Compound	Symmetry	System	Method	Remark	Result
YNb2B6	-	(10-10) film, about 14 Å thick ({11-20} on the underlying hexagonal axes)	HISS	-	work function 5.30 eV
MoTa3	#11	-	HSE06	doubtful: it includes the strain energy of another functional's geometry	formation energy -0.13 eV/atom
LaPdAuIn	R3m	(11-20) surface, 9.4 Å film	r²SCAN	-	surface energy 0.99 J/m2
ErCoSi2	Cmcm	(001) surface, 3.9 Å film	PBEsol	-	mean distance to the nearest neighbour 2.419 Å; distance between the film's outermost nuclei 1.996 Å; shortest distance between two atoms 2.249 Å
Co3Cu	R-3m	(11-20) surface, 3.7 Å film	r2SCAN+rVV10	doubtful	spin polarisation near the Fermi level -65.24 %
Sr2PdCuAs2	P-6m2	(11-20) surface, 6.3 Å film	LDA	-	work function 3.61 eV
Zn2CdMgSe4	#121	Cu dopant on a Mg site (Cu_Mg), 1 in 5	PBEsol	doubtful: the moment doesn't fit the electron count, so bands are partly filled on this k-mesh	net spin moment of the cell 0.847 μB; largest spin moment on one atom 0.229 μB
Sr2Ca4La	P3m1	neutral Sr-on-La antisite, 28-atom cell, from the pure elements	PBEsol+SOC	-	formation energy 0.02 eV
InSr2SbO6	#12	neutral O vacancy defect (Vac_O) (4-fold site), 30-atom cell	r²SCAN	-	mean outward shift of the defect site's first shell of neighbours -0.061 Å; largest shift of a host atom 0.474 Å
Ga2Co3Mn	#65	neutral Ga antisite on the Mn site (Ga_Mn), 24-atom cell	PBEsol+DMFT	-	largest lasting moment of a d shell in the paramagnet 3.448 μB; largest instantaneous moment of a d shell 3.627 μB
TaLaBa2O6	#148	K dopant on a La site (K_La), 1 in 4	mBEEF	-	calculated widest gap near the Fermi level 4.125 eV; calculated gap between filled and empty levels 0.000 eV
YLaMg4	#216	Ca dopant on an Y site (Ca_Y), 1 in 8	r²SCAN	-	substitution energy -0.05 eV